Nd6PuO12 (R-3); r2SCAN; Pu–O nearest-neighbor distance: 2.08 Å; Nd–O nearest-neighbor distance: 2.32 Å
CoZr₂Sc (Pnma, orthorhombic); r2SCAN; EFG V_zz (Sc): -2.27 ×10²¹ V/m²; quadrupole asymmetry parameter for scandium: 0.45; magnitude of e²qQ/h at the Sc site: 12.1 MHz; highest zero-field quadrupole resonance frequency of the Sc nuclei: 2.53 MHz; EFG V_zz (Zr): 4.93 ×10²¹ V/m²; quadrupole asymmetry parameter for zirconium: 0.92
NpSc₃Li₄Te₈ (R3̄m, rhombohedral); r2SCAN+rVV10; ⟨V_Bader⟩(Li): 4.2 Å³; ⟨V_Bader⟩(Sc): 12.0 Å³; ⟨V_Bader⟩(Np): 22.6 Å³; ⟨V_Bader⟩(Te): 44.2 Å³
melilite-type CdBa₂Ge₂O₇; HSE06; computed bandgap: 4.62 eV
SnY₄Te₃ (Cmmm, orthorhombic); r2SCAN+rVV10; lightness in the CIE L*a*b* color space: 64; CIELAB a*: -2; yellowness (b*): 4; chroma C*: 4
CoHoSi₂ (Cmcm, orthorhombic); r2SCAN; reflection dip wavelength λ_dip: 570 nm; reflectivity at the dip: 38 %
ThCu₂Rb₂Se₄ (C2/m, monoclinic); r2SCAN+rVV10; EFG V_zz (Rb): -2.73 ×10²¹ V/m²; quadrupole asymmetry parameter for rubidium: 0.13; magnitude of e²qQ/h at the Rb site: 8.82 MHz; highest zero-field quadrupole resonance frequency of the Rb nuclei: 4.42 MHz; EFG V_zz (Cu): 1.42 ×10²¹ V/m²; quadrupole asymmetry parameter for copper: 0.69
Zn₂PdTi₃ (P4mm, tetragonal); r2SCAN; normalized volume derivative of the magnetic moment, (V/M)(dM/dV): 3.68; K: 136 GPa